DFT results

Compound; Case; Method; Remark; ICOHP_avg,before of retained W–W back bonds for surface W that ends up bonded to 1 added I [eV]; avg. ICOHP (W–W back bonds, intact), after modification, surface W bound to 1 added I [eV]
W(110) slab, initially bare, with I surface coverage of 10.6 atoms per square nanometre; 0.85 nm² surface cell; r2SCAN+rVV10; "a rebuilt layer, which a real surface needn't reach; from a provisional projection"; -2.60; -2.51